- rhombohedral CdNi$_2$O$_6$Te in R3: r²SCAN+U net magnetic moment μ 0.0 Bohr magnetons per atom
- La28Pd11Ga in Cm: r2SCAN density 6.88 g cm⁻³, energy above the lowest-energy combination of other phases 4 meV/atom, cohesive energy E$_c$ 4.47 eV/atom, Fermi-level density of states 1.05 per eV per atom